According to PBEsol, Ti-alloyed polar Pca2₁ HfO2 with Ti on 6.25% of cation sites (single-domain (001) epitaxial film at -1% in-plane biaxial strain, single Hf30Ti2O64 SQS, 1 ∥ long axis, 3 ∥ polarization defined relative to the fluorite phase) (remark: not checked against measurements) has an elastic stiffness constant C44 of 90 GPa, an elastic stiffness constant C55 of 94 GPa and an elastic stiffness constant C66 of 141 GPa.
According to LDA, Gd-doped polar orthorhombic ZrO2 (Pca2₁) with Gd on 6.25% of cation sites and charge-compensating vacancies on 1.56% of O sites (single-domain (111) epitaxial film at +2% in-plane biaxial strain, single Zr30Gd2O63 SQS, 1 ∥ long axis, 3 ∥ polarization defined relative to the fluorite phase) (remark: not checked against measurements) has an elastic stiffness constant C44 of 63 GPa, an elastic stiffness constant C55 of 53 GPa and an elastic stiffness constant C66 of 89 GPa.
At the PBEsol level, polar orthorhombic (Pca21) ZrO2 with Sc on 3.12% of the cation sites and Nb on 3.12% of the cation sites (cell and ions relaxed to zero stress, single Zr30ScNbO64 SQS cell, single-domain state, 1 along the long axis, 3 along P measured from the fluorite phase) (remark: not checked against measurements) shows an elastic stiffness constant C44 of 81 GPa, an elastic stiffness constant C55 of 83 GPa and an elastic stiffness constant C66 of 120 GPa.
At the LDA level, Gd-doped polar orthorhombic HfO2 (Pca2₁) with Gd on 12.5% of cation sites and charge-compensating vacancies on 3.12% of O sites (cell and ions relaxed to zero stress, single Hf28Gd4O62 SQS cell, single-domain state, 1 along the long axis, 3 along P measured from the fluorite phase) (remark: not checked against measurements) shows an elastic stiffness constant C44 of 76 GPa, an elastic stiffness constant C55 of 65 GPa and an elastic stiffness constant C66 of 105 GPa.
At the PBEsol level, La-doped polar orthorhombic ZrO2 (Pca2₁) with La on 6.25% of cation sites and charge-compensating vacancies on 1.56% of O sites (single-domain (001) epitaxial film at 0% in-plane biaxial strain, single Zr30La2O63 SQS, 1 ∥ long axis, 3 ∥ polarization defined relative to the fluorite phase) (remark: not checked against measurements) shows an elastic stiffness constant C44 of 77 GPa, an elastic stiffness constant C55 of 72 GPa and an elastic stiffness constant C66 of 102 GPa.
According to PBEsol, polar orthorhombic (Pca21) ZrO2 with N on 3.12% of the anion sites and F on 3.12% of the anion sites (cell and ions relaxed to zero stress, Zr32O60N2F2 cell, single-domain state, 1 along the long axis, 3 along P measured from the fluorite phase) (remark: not checked against measurements) has an elastic stiffness constant C44 of 79 GPa, an elastic stiffness constant C55 of 83 GPa and an elastic stiffness constant C66 of 116 GPa.
According to r²SCAN+rVV10, polar orthorhombic (Pca21) HfO2 with Lu on 12.5% of the cation sites and Nb on 12.5% of the cation sites (cell and ions relaxed to zero stress, single Hf24Lu4Nb4O64 SQS cell, single-domain state, 1 along the long axis, 3 along P measured from the fluorite phase) (remark: not checked against measurements) has an elastic stiffness constant C44 of 92 GPa, an elastic stiffness constant C55 of 91 GPa and an elastic stiffness constant C66 of 133 GPa.
At the r²SCAN+rVV10 level, Gd-doped polar orthorhombic ZrO2 (Pca2₁) with Gd on 12.5% of cation sites and charge-compensating vacancies on 3.12% of O sites (single-domain (001) epitaxial film at 0% in-plane biaxial strain, single Zr28Gd4O62 SQS, 1 ∥ long axis, 3 ∥ polarization defined relative to the fluorite phase) (remark: not checked against measurements; a more distorted form of the stress-free polar phase is lower) shows an elastic stiffness constant C44 of 70 GPa, an elastic stiffness constant C55 of 66 GPa and an elastic stiffness constant C66 of 97 GPa.
According to PBEsol, Ba-doped polar orthorhombic Hf0.5Zr0.5O2 (Pca2₁) with Ba on 3.12% of cation sites and charge-compensating vacancies on 1.56% of O sites (single-domain (001) epitaxial film at +3% in-plane biaxial strain, single Zr16Hf15BaO63 SQS, 1 ∥ long axis, 3 ∥ polarization defined relative to the fluorite phase) (remark: not checked against measurements) has an elastic stiffness constant C44 of 71 GPa, an elastic stiffness constant C55 of 33 GPa and an elastic stiffness constant C66 of 75 GPa.
According to r²SCAN+rVV10, polar orthorhombic (Pca21) HfO2 ((011) film at -1% biaxial strain, single domain, axis 1 the long one and 3 along the polarization as counted from fluorite) (remark: not checked against measurements) has an elastic stiffness constant C44 of 100 GPa, an elastic stiffness constant C55 of 106 GPa and an elastic stiffness constant C66 of 149 GPa.
At the LDA level, Gd-doped polar orthorhombic Hf0.5Zr0.5O2 (Pca2₁) with Gd on 6.25% of cation sites and charge-compensating vacancies on 1.56% of O sites (single-domain (111) epitaxial film at -3% in-plane biaxial strain, single Hf15Zr15Gd2O63 SQS, 1 ∥ long axis, 3 ∥ polarization defined relative to the fluorite phase) (remark: not checked against measurements) shows an elastic stiffness constant C44 of 81 GPa, an elastic stiffness constant C55 of 80 GPa and an elastic stiffness constant C66 of 123 GPa.
According to r²SCAN+rVV10, polar orthorhombic (Pca21) HfO2 with Y on 6.25% of the cation sites and compensating vacancies on 1.56% of the O sites ((111) film at 0% biaxial strain, one quasi-random Hf30Y2O63 cell, single domain, axis 1 the long one and 3 along the polarization as counted from fluorite) (remark: not checked against measurements) has an elastic stiffness constant C44 of 92 GPa, an elastic stiffness constant C55 of 86 GPa and an elastic stiffness constant C66 of 125 GPa.
According to HSE06, polar orthorhombic (Pca21) ZrO2 with Ge on 6.25% of the cation sites and uncompensated vacancies on 3.12% of the O sites (stress-free, one quasi-random Zr30Ge2O62 cell, single domain, axis 1 the long one and 3 along the polarization as counted from fluorite) (remark: not checked against measurements) has an elastic stiffness constant C44 of 80 GPa, an elastic stiffness constant C55 of 69 GPa and an elastic stiffness constant C66 of 95 GPa.
At the r²SCAN level, Sb-doped polar orthorhombic Hf0.5Zr0.5O2 (Pca2₁) with Sb on 18.8% of cation sites and charge-compensating vacancies on 4.69% of O sites (cell and ions relaxed to zero stress, single Hf13Zr13Sb6O61 SQS cell, single-domain state, 1 along the long axis, 3 along P measured from the fluorite phase) (remark: not checked against measurements) shows an elastic stiffness constant C44 of 76 GPa, an elastic stiffness constant C55 of 50 GPa and an elastic stiffness constant C66 of 91 GPa.
According to LDA, Hf0.5Zr0.5O2 in space group Pca2₁ (No. 29) (single-domain (001) epitaxial film at -3% in-plane biaxial strain, single Hf16Zr16O64 SQS, 1 ∥ long axis, 3 ∥ polarization defined relative to the fluorite phase) (remark: not checked against measurements) has an elastic stiffness constant C44 of 95 GPa, an elastic stiffness constant C55 of 113 GPa and an elastic stiffness constant C66 of 163 GPa.
According to PBEsol, polar orthorhombic (Pca21) ZrO2 ((011) film at +2% biaxial strain, single domain, axis 1 the long one and 3 along the polarization as counted from fluorite) (remark: not checked against measurements) has an elastic stiffness constant C44 of 79 GPa, an elastic stiffness constant C55 of 67 GPa and an elastic stiffness constant C66 of 106 GPa.
According to r²SCAN+rVV10, Gd-doped polar orthorhombic Hf0.25Zr0.75O2 (Pca2₁) with Gd on 12.5% of cation sites and charge-compensating vacancies on 3.12% of O sites (cell and ions relaxed to zero stress, single Zr21Hf7Gd4O62 SQS cell, single-domain state, 1 along the long axis, 3 along P measured from the fluorite phase) (remark: not checked against measurements; the polar phase is strongly distorted; a more distorted form of the stress-free polar phase is lower; linear only in small strains) has an elastic stiffness constant C44 of 54 GPa, an elastic stiffness constant C55 of 54 GPa and an elastic stiffness constant C66 of 65 GPa.
According to r²SCAN+rVV10, Ga-doped polar orthorhombic ZrO2 (Pca2₁) with Ga on 6.25% of cation sites and charge-compensating vacancies on 1.56% of O sites (single-domain (111) epitaxial film at +3% in-plane biaxial strain, single Zr30Ga2O63 SQS, 1 ∥ long axis, 3 ∥ polarization defined relative to the fluorite phase) (remark: not checked against measurements; the polar phase is strongly distorted) has an elastic stiffness constant C44 of 66 GPa, an elastic stiffness constant C55 of 17 GPa and an elastic stiffness constant C66 of 74 GPa.
According to LDA, polar orthorhombic (Pca21) ZrO2 with Mg on 9.38% of the cation sites and compensating vacancies on 4.69% of the O sites (stress-free, one quasi-random Zr29Mg3O61 cell, single domain, axis 1 the long one and 3 along the polarization as counted from fluorite) (remark: not checked against measurements; a more distorted form of the stress-free polar phase is lower) has an elastic stiffness constant C44 of 55 GPa, an elastic stiffness constant C55 of 68 GPa and an elastic stiffness constant C66 of 80 GPa.
At the HSE06 level, Pca2_1 HfO2:Sn with 6.25% Sn on the cation sublattice and 3.12% uncompensated O vacancies on the O sublattice (cell and ions relaxed to zero stress, single Hf30Sn2O62 SQS cell, single-domain state, 1 along the long axis, 3 along P measured from the fluorite phase) (remark: not checked against measurements) shows an elastic stiffness constant C44 of 89 GPa, an elastic stiffness constant C55 of 81 GPa and an elastic stiffness constant C66 of 111 GPa.
According to PBEsol, Ni-doped polar orthorhombic ZrO2 (Pca2₁) with Ni on 3.12% of cation sites and charge-compensating vacancies on 1.56% of O sites (cell and ions relaxed to zero stress, single Zr31NiO63 SQS cell, single-domain state, 1 along the long axis, 3 along P measured from the fluorite phase) (remark: not checked against measurements) has an elastic stiffness constant C44 of 76 GPa, an elastic stiffness constant C55 of 77 GPa and an elastic stiffness constant C66 of 109 GPa.
According to r²SCAN, polar orthorhombic (Pca21) Hf0.5Zr0.5O2 with Al on 6.25% of the cation sites and Ta on 6.25% of the cation sites (single-domain (001) epitaxial film at -2% in-plane biaxial strain, single Hf14Zr14Al2Ta2O64 SQS, 1 ∥ long axis, 3 ∥ polarization defined relative to the fluorite phase) (remark: not checked against measurements) has an elastic stiffness constant C44 of 92 GPa, an elastic stiffness constant C55 of 93 GPa and an elastic stiffness constant C66 of 130 GPa.
According to PBEsol, Sr-doped polar orthorhombic HfO2 (Pca2₁) with Sr on 3.12% of cation sites and charge-compensating vacancies on 1.56% of O sites (single-domain (001) epitaxial film at -1% in-plane biaxial strain, single Hf31SrO63 SQS, 1 ∥ long axis, 3 ∥ polarization defined relative to the fluorite phase) (remark: not checked against measurements) has an elastic stiffness constant C44 of 89 GPa, an elastic stiffness constant C55 of 90 GPa and an elastic stiffness constant C66 of 127 GPa.
According to r²SCAN, Pca2_1 ZrO2:(Gd,Ga) with 6.25% Gd and 6.25% Ga on the cation sublattice and 3.12% charge-compensating V_O on the O sublattice (cell and ions relaxed to zero stress, single Zr28Gd2Ga2O62 SQS cell, single-domain state, 1 along the long axis, 3 along P measured from the fluorite phase) (remark: not checked against measurements) has an elastic stiffness constant C44 of 65 GPa, an elastic stiffness constant C55 of 28 GPa and an elastic stiffness constant C66 of 79 GPa.
At the r²SCAN+rVV10 level, Pca2_1 HfO2:(La,Al) with 6.25% La and 6.25% Al on the cation sublattice and 3.12% charge-compensating V_O on the O sublattice (cell and ions relaxed to zero stress, single Hf28La2Al2O62 SQS cell, single-domain state, 1 along the long axis, 3 along P measured from the fluorite phase) (remark: not checked against measurements; the polar phase is strongly distorted) shows an elastic stiffness constant C44 of 66 GPa, an elastic stiffness constant C55 of 57 GPa and an elastic stiffness constant C66 of 85 GPa.
At the LDA level, Ti-alloyed polar Pca2₁ ZrO2 with Ti on 6.25% of cation sites (single-domain (111) epitaxial film at -2% in-plane biaxial strain, single Zr30Ti2O64 SQS, 1 ∥ long axis, 3 ∥ polarization defined relative to the fluorite phase) (remark: not checked against measurements) shows an elastic stiffness constant C44 of 88 GPa, an elastic stiffness constant C55 of 101 GPa and an elastic stiffness constant C66 of 139 GPa.
At the HSE06 level, Ce-alloyed polar Pca2₁ Hf0.25Zr0.75O2 with Ce on 3.12% of cation sites (cell and ions relaxed to zero stress, single Zr24Hf7CeO64 SQS cell, single-domain state, 1 along the long axis, 3 along P measured from the fluorite phase) (remark: not checked against measurements) shows an elastic stiffness constant C44 of 90 GPa, an elastic stiffness constant C55 of 82 GPa and an elastic stiffness constant C66 of 122 GPa.
At the LDA level, Pca2_1 Hf0.5Zr0.5O2:Sn with 6.25% Sn on the cation sublattice and 1.56% uncompensated O vacancies on the O sublattice (cell and ions relaxed to zero stress, single Hf15Zr15Sn2O63 SQS cell, single-domain state, 1 along the long axis, 3 along P measured from the fluorite phase) (remark: not checked against measurements) shows an elastic stiffness constant C44 of 86 GPa, an elastic stiffness constant C55 of 89 GPa and an elastic stiffness constant C66 of 124 GPa.
According to r²SCAN, Pca2_1 Hf0.5Zr0.5O2:Ge with 3.12% Ge on the cation sublattice and 1.56% uncompensated O vacancies on the O sublattice (cell and ions relaxed to zero stress, single Zr16Hf15GeO63 SQS cell, single-domain state, 1 along the long axis, 3 along P measured from the fluorite phase) (remark: not checked against measurements) has an elastic stiffness constant C44 of 87 GPa, an elastic stiffness constant C55 of 81 GPa and an elastic stiffness constant C66 of 116 GPa.
According to HSE06, ZrO2 in the polar orthorhombic Pca2_1 structure with V replacing 12.5% of the cations and 3.12% of the cation sites left empty for charge compensation (cell and ions relaxed to zero stress, single Zr27V4O64 SQS cell, single-domain state, 1 along the long axis, 3 along P measured from the fluorite phase) (remark: not checked against measurements; the polar phase is strongly distorted) has an elastic stiffness constant C44 of 62 GPa, an elastic stiffness constant C55 of 31 GPa and an elastic stiffness constant C66 of 65 GPa.
At the LDA level, Gd-doped polar orthorhombic HfO2 (Pca2₁) with Gd on 6.25% of cation sites and charge-compensating vacancies on 1.56% of O sites (single-domain (111) epitaxial film at -3% in-plane biaxial strain, single Hf30Gd2O63 SQS, 1 ∥ long axis, 3 ∥ polarization defined relative to the fluorite phase) (remark: not checked against measurements) shows an elastic stiffness constant C44 of 89 GPa, an elastic stiffness constant C55 of 90 GPa and an elastic stiffness constant C66 of 133 GPa.
At the r²SCAN level, polar orthorhombic (Pca21) Hf0.5Zr0.5O2 with Ti on 6.25% of the cation sites ((001) film at +2% biaxial strain, one quasi-random Hf15Zr15Ti2O64 cell, single domain, axis 1 the long one and 3 along the polarization as counted from fluorite) (remark: not checked against measurements) shows an elastic stiffness constant C44 of 80 GPa, an elastic stiffness constant C55 of 41 GPa and an elastic stiffness constant C66 of 89 GPa.